Simulation summary

formula & case & functional & remark & result \\
\hline
aqueous cleavage of the Si-Si bond of SiH(OSiH3)2-SiH3 (a cluster model of silicon's native oxide) by water & associative route in pure H₂O, 3 explicit waters in addition to the reactants & LC-ωPBE-D3(BJ)/SMD//B3LYP-D4 & this method missed its lab check; the change with temperature is unreliable & log₁₀(k_TST/s⁻¹) per bond (pure H₂O, 80 °C) -5.2; log₁₀(k_TST/s⁻¹) per bond (pure H₂O, 160 °C) -3.6 \\
the aqueous cleavage of the Si-Si bond of SiH2(OH)-SiH3 (a cluster model of silicon) by HF2⁻ & 3 further explicit waters, etchant at 1 mol/L, associative path & PBE0-D3(BJ)/SMD//B3LYP-D4 & this method missed its lab check; the change with temperature is unreliable & base-10 logarithm of the per-bond Eyring rate in s⁻¹ at 80 °C and an etchant concentration of 1 mol L⁻¹ 2.0 \\
the aqueous cleavage of the Si-O bond of Si(NHSiH3)(OSiH3)(OH)-OSiH3 (a cluster model of silicon oxynitride) by F⁻ & 3 further explicit waters, etchant at 1 mol/L, associative path & r²SCAN-D4/SMD//B3LYP-D4 & this method missed its lab check; the change with temperature is unreliable & base-10 logarithm of the per-bond Eyring rate in s⁻¹ at 80 °C and an etchant concentration of 1 mol L⁻¹ 2.5 \\
aqueous cleavage of the Si-O bond of Si(OH)3-OAl(OH)3⁻ (a cluster model of a silicate of Al) by F⁻ & 3 additional explicit water molecules, 1 M etchant, associative mechanism & ωB97M-V/C-PCM//B3LYP-D4 & this method missed its lab check; the change with temperature is unreliable; continuum solvation is poor at so high a charge; the metal has fewer neighbors than in many solids, so may react far more easily than its film; the metal may hold too few waters; forms with a further bridge, which can be much lower, were left out & base-10 logarithm of the per-bond Eyring rate in s⁻¹ at 80 °C and an etchant concentration of 1 mol L⁻¹ -2.5 \\
the aqueous cleavage of the Si-O bond of Si(CH2SiH3)(OH)2-OSiH3 (a cluster model of a low-k film or a silane's monolayer) by HF2⁻ & 3 further explicit waters, etchant at 1 mol/L, associative path & PBE0-D3(BJ)/SMD//B3LYP-D4 & this method missed its lab check; the change with temperature is unreliable; a lower path may exist & base-10 logarithm of the per-bond Eyring rate in s⁻¹ at 80 °C and an etchant concentration of 1 mol L⁻¹ -0.4 \\
aqueous cleavage of the Si-O bond of Si(OH)2(O⁻)-OSiH3 (a cluster model of SiO2 in an alkali) by OH⁻ & 3 additional explicit water molecules, 1 M etchant, associative mechanism & ωB97M-V/C-PCM//B3LYP-D4 & this method missed its lab check; the change with temperature is unreliable; continuum solvation is poor at so high a charge & base-10 logarithm of the per-bond Eyring rate in s⁻¹ at 80 °C and an etchant concentration of 1 mol L⁻¹ 3.8 \\
the aqueous cleavage of the Si-O bond of SiF3-OSi(OH)3 (a cluster model of SiO2) by HF with HCl & 3 further explicit waters, etchant at 1 mol/L, its parts already together, associative path & r²SCAN-D4/SMD//B3LYP-D4 & this method missed its lab check; the change with temperature is unreliable & log10 of the Eyring rate constant per bond (s⁻¹) at 80 °C and 1 M preassociated etchant 7.2 \\
the aqueous cleavage of the Y-O bond of YCl2(H2O)-OY(OH)2(H2O) (a cluster model of Y2O3) by acid hydrolysis with H3O⁺ & 3 further explicit waters, etchant at 1 mol/L, hydrolysis & PBE0-D3(BJ)/SMD//B3LYP-D4 & this method missed its lab check; the change with temperature is unreliable; the metal has fewer neighbors than in many solids, so may react far more easily than its film; the metal may hold too few waters; ωB97M-V's barriers on metals are below measured ones; forms with a further bridge, which can be much lower, were left out & base-10 logarithm of the per-bond Eyring rate in s⁻¹ at 80 °C and an etchant concentration of 1 mol L⁻¹ 5.2; base-10 logarithm of the per-bond Eyring rate in s⁻¹ at 160 °C and an etchant concentration of 1 mol L⁻¹ 6.4 \\
the aqueous cleavage of the Si-Si bond of SiH(OSiH3)(SiH3)-SiH3 (a cluster model of silicon's native oxide) by water & 3 further explicit waters, in pure water, associative path & PBE0-D3(BJ)/SMD//B3LYP-D4 & this method missed its lab check; the change with temperature is unreliable & log₁₀(k_TST/s⁻¹) per bond (pure H₂O, 80 °C) -4.1; log₁₀(k_TST/s⁻¹) per bond (pure H₂O, 160 °C) -2.5 \\
aqueous cleavage of the Si-H bond of Si(SiH3)(CH3)(OH)-H (a cluster model of silicon with carbon) by HF & 3 additional explicit water molecules, 1 M etchant, associative mechanism & ωB97M-V/C-PCM//B3LYP-D4 & this method missed its lab check; the change with temperature is unreliable & base-10 logarithm of the per-bond Eyring rate in s⁻¹ at 80 °C and an etchant concentration of 1 mol L⁻¹ 0.0 \\
the aqueous cleavage of the Si-Ge bond of Si(GeH3)F2-GeH3 (a cluster model of SiGe) by HF2⁻ & 3 further explicit waters, etchant at 1 mol/L, associative path & ωB97M-V/C-PCM//B3LYP-D4 & this method missed its lab check; the change with temperature is unreliable; B3LYP-D4 and ωB97M-V disagree, so the saddle may be misplaced; ωB97M-V's barriers for Ge and SiGe are far above those from measured etch rates & base-10 logarithm of the per-bond Eyring rate in s⁻¹ at 80 °C and an etchant concentration of 1 mol L⁻¹ 5.0 \\
Si–N bond-breaking reaction between NH2O⁻ and a cluster mimicking silicon nitride (Si(OH)3-NH2) under aqueous conditions & 3 additional explicit water molecules, 1 M etchant, associative mechanism & PBE0-D3(BJ)/SMD//B3LYP-D4 & this method missed its lab check; the change with temperature is unreliable; ωB97M-V's Si-N barriers are far below those from measured etch rates & base-10 logarithm of the per-bond Eyring rate in s⁻¹ at 80 °C and an etchant concentration of 1 mol L⁻¹ 6.2 \\